(110) TiMo8 surface (I4/mmm, #139), 13.3 Å thin film / r2SCAN+SOC (remark: doubtful) / mean density of states in a window of roughly ±0.2 eV centred on EF: 0.723 states/eV per atom
Ca8Mg2Rh, (001)-cut slab, slab thickness of about 13 Å, indexed in the ordered cell, Ca atoms nearest the surface replaced with Li / GGA-PBEsol / mean density of states in a window of roughly ±0.2 eV centred on EF: 0.861 states/eV per atom